Calculated properties

According to DFT-PBEsol, neutral Zn on the Mg site (ZnMg) (site 1 of 2) in MgZn2O3 in P3m1 (supercell of 36 atoms) has an avg. 1NN radial relaxation around the defect (+ outward, − inward) of 0.009 Å and a maximum displacement of a host atom from its unrelaxed position of 0.021 Å.